Computed values

With DFT (PBEsol), we obtain for Al6EuRu4Y (space group P6/mmm) a formation energy of -0.50 eV per atom.